Calculated properties

crystal, space group, functional, remark, energy of mixing from ScN and ScP in the Fm-3m structure [meV/atom]
Sc2PN, #123, DFT-HSE06, doubtful: it includes the strain energy of another functional's geometry, 442.0